Computed values

Q: What does HSE06 give for Cl replacing S (Cl<sub>S</sub>) in Au1 La1 S2 (space group Pnnm) (site fraction 1/16) (remark: doubtful: it includes the strain energy of another functional's geometry)?
A: The substitution energy is 1.00 eV.

Task: estimate the r2SCAN result for Li replacing Ni (Li<sub>Ni</sub>) in Au1 Mn1 Ni1 Pd1 (space group I-4m2) (site fraction 1/8) (remark: doubtful).
Answer: substitution energy -1.20 eV